Simulation summary

1. SnSSe in P3m1, ordering with P3m1 symmetry, 10% of pairs unlike: DFT (LDA) volume per atom 23.0 Å^3/atom